1. MgY4Te5 [I4/m], (100) surface, 9.6 Å film: mBEEF workfunction 3.21 eV
2. trigonal Mn2AlO6(10-10) slab [P-31m, trigonal], thickness t = 12.2 Å: PBEsol+DMFT maximum PM-phase persistent d-shell moment 2.846 Bohr magnetons, largest instantaneous d-electron local moment 3.076 Bohr magnetons
3. HgZn5S4Se2 [P1]: HSE06 calculated largest gap near EF 2.014 eV, calculated HOMO-LUMO gap 2.014 eV
4. tetragonal Ca3Pt4Ga4 [I-42m, tetragonal], neutral Ca vacancy (V_Ca) (site 1 of 2), 33-atom supercell, referenced to the pure elements: r²SCAN formation energy 2.68 eV